DFT results

According to PBE+D3, the (10-10) facet of wurtzite CuH (thickness t = 4.9 Å) has an E_vac − E_VBM of 4.14 eV.